Compound; System; Functional; Remark; Shortest adsorbate–surface N–Ta distance [Å]; Maximum change in C–N bond length upon adsorption [Å]
EtNH2 adsorbed on bare cubic TaN(100), distorted; adsorbed as the whole molecule, 0.65 per square nanometre; r2SCAN+rVV10; "the thin slab distorts; the surface is metastable, as it has a lower form"; 2.28; 0.016